Calculated properties

* Hf2ZnN (space group P63/mmc): DFT (PBEsol) phonon-limited resistivity at 300 K along the best direction 32.01 μΩ cm, ratio of the highest to the lowest resistivity by direction 1.98, phonon-limited resistivity at 77 K by Ziman's formula 7.76 μΩ cm, rise of the phonon-limited resistivity with temperature at 300 K 0.358 % per K, Drude lifetime of the electrons at 300 K 8.3 fs, plasma energy in PBEsol 3.92 eV
* Zn<sub>2</sub>GeTe<sub>4</sub> (space group I-42m, #121): r2SCAN meta-GGA lattice thermal conductivity along a at 300 K by the Boltzmann equation in r2SCAN 3.96 W/(m K), lattice thermal conductivity along b at 300 K by the Boltzmann equation in r2SCAN 3.96 W/(m K), lattice thermal conductivity along c at 300 K by the Boltzmann equation in r2SCAN 5.64 W/(m K), free path beyond which half of the heat is carried at 300 K by the Boltzmann equation in r2SCAN 91.8 nm, mean lattice thermal conductivity with one isotope of each element at 300 K by the Boltzmann equation in r2SCAN 4.61 W/(m K), share of the heat-carrying phonons' scattering that is by four-phonon collisions at 300 K by the Boltzmann equation in r2SCAN 9.1 %
* ordered GaSe<sub>0.5</sub>S<sub>0.5</sub> (space group P-6m2, #187), bands: hse06, direction: fastest, kelvin: 300, field: 20, length: 50, mass: 0.27: ensemble Monte Carlo (on r2SCAN's valleys corrected by HSE06, with an input set by hand) (remark: with an input chosen by hand) electron mobility along the field by Monte Carlo 190 cm²/(V s)
* BaCa2RhO5 (space group Immm), (011) surface: r2SCAN meta-GGA ionization energy 2.79 eV
* AgZn<sub>2</sub>InS<sub>4</sub> (space group I-42m, #121): HSE06 hybrid DFT electronic permittivity 5.50, lowest optical vibration at Γ 60 cm⁻¹, highest vibration at Γ, with the longitudinal shift 358 cm⁻¹
* NaInS<sub>2</sub> (space group R-3m, #166): Boltzmann equation in r2SCAN share of the lattice thermal conductivity that is tunnelling between modes at 300 K by the Boltzmann equation in r2SCAN 5.89 %, ratio of the best direction's lattice thermal conductivity to the worst's at 300 K by the Boltzmann equation in r2SCAN 1.78, lattice thermal conductivity in its worst direction at 300 K by the Boltzmann equation in r2SCAN 1.90 W/(m K), mean width of the phonons, as a share of their frequency, at 300 K by the Boltzmann equation in r2SCAN 3.70 %, mean lattice thermal conductivity in r2SCAN at 300 K 2.88 W/(m K)
* Li<sub>4</sub>PbO<sub>4</sub> (space group Cmcm, #63): r2SCAN, Reuss's bound at 300 K Reuss bulk modulus at 300 K by r2SCAN 65.5 GPa
* Sr<sub>3</sub>CaN<sub>2</sub>Cl<sub>2</sub> (space group Cm, #8): r2SCAN meta-GGA density 3.79 g/cm³, energy above competing phases 13 meV/atom, cohesive energy 4.15 eV/atom
* MAX-phase V<sub>2</sub>GaC: r2SCAN meta-GGA volume 11.8 Å³ per atom
* AlTi<sub>4</sub>ON<sub>2</sub> (space group P6<sub>3</sub>/mmc, #194): r2SCAN meta-GGA magnetic moment 0.00 μB per atom
* CuAu-ordered Ga<sub>0.5</sub>Al<sub>0.5</sub>As (space group P-4m2, #115), bands: hse06, direction: fastest, kelvin: 300, field: 100, length: 50: ensemble Monte Carlo (on r2SCAN's valleys corrected by HSE06) electron mobility along the field by Monte Carlo 1700 cm²/(V s)
* W<sub>6</sub>Mo (space group R-3, #148): r2SCAN meta-GGA shear modulus 157 GPa, Young's modulus 403 GPa
* Sr2CuCoN2 (space group P42/mnm): r2SCAN meta-GGA formation energy -0.56 eV per atom
* Tl<sub>2</sub>O<sub>3</sub> (space group Ia-3, #206): HSE06 hybrid DFT calculated band gap 0.26 eV; vs measured: band gap 1.4 eV (degenerate n-type)
* Ti4CO5 (space group C2): r2SCAN meta-GGA magnetic moment 0.00 μB per atom
* InAlS<sub>3</sub> (11-20) surface (space group P6<sub>1</sub>, #169): r2SCAN+rVV10 ionization energy 6.44 eV